With HSE12s, we obtain for the (010) surface of Mg8Au3Bi2 in Cmmm (7.3 Å film) a calculated band gap of 0.00 eV.

With hybrid DFT (HSE06), we obtain for the (100) surface of Zr3Ta2C5 in C2/m (18.7 Å film) a calculated band gap of 0.00 eV.

With AM05, we obtain for ScPdIn2 in No. 12 a calculated band gap of 0.00 eV.

Calculations on Al2SiTe in No. 122 with r²SCAN+SOC yield a calculated band gap of 1.17 eV.

With evGW0@r²SCAN, we obtain for Mg2MnI4Br2 in No. 12 a calculated band gap of 5.11 eV.

With r²SCAN+D3(BJ), we obtain for a sheet of VSe2 in P63/mmc (2 layers) a calculated band gap of 0.00 eV.

Calculations on LiSnAs in No. 166 with hybrid DFT (HSE06) yield a calculated band gap of 0.00 eV.

Calculations on Cs3RbPd2H4 in No. 38 with hybrid DFT (HSE06) yield a calculated band gap of 1.78 eV.

Calculations on a (110)-oriented surface of MnFe3PtPd in No. 25 (thickness t = 6.4 Å) with hybrid DFT (HSE06) yield a calculated band gap of 0.00 eV.

Calculations on Zr2TiV6Mn3 in No. 71 with DFT-PBEsol yield a calculated band gap of 0.00 eV.

With HSE12s, we obtain for CsRbPuO2Br4 in No. 8 a calculated band gap of 2.42 eV.

With hybrid DFT (HSE06), we obtain for Ba3Pt7Ga2 in No. 12 a calculated band gap of 0.00 eV.